Calculated properties

Within r2SCAN, ZrPtZn3 (P21/m) is found to have a mean Bader charge on zirconium atoms of 1.58 e, a mean Bader charge on platinum atoms of -1.16 e and a mean Bader charge on zinc atoms of -0.14 e. Within r2SCAN, rhombohedral Y3Zr3TaN8 (No. 166) is found to have a N 2p PDOS per atom integrated over occupied states of 4.1 and a N 2p-band center vs. E_F (occupied states) of -4.12 eV. cubic Nb9Mo7 (No. 221) was studied in r2SCAN, where its NN Nb–Mo separation equals 2.78 Å and its smallest niobium–niobium separation d_min equals 2.82 Å. LaCo3Cr4O12 (Im-3) was studied in HSE06, where its calculated band gap equals 2.3 eV. Within r2SCAN, monoclinic Th2(BO4)(PO4) (No. 14) is found to have an electron effective mass of 37.00 mₑ. Within r2SCAN, YSc3Zn4 (P4/mmm) is found to have a real part ε_1 of the complex permittivity for 633 nm light of 0.88 and an ε_2 at 633 nm of 18. tetragonal Ba2MgSi2O7 was studied in r2SCAN, where its atomic volume equals 15 Å3/atom. Within HSE06, hexagonal Fr2RbAs (No. 194) is found to have a calculated band gap of 0.1 eV.